Calculated properties

Calculations on MgGaCH in #123 with SevenNet-l3i5 (machine-learned potential) yield an energy of formation of 0.41 eV per atom.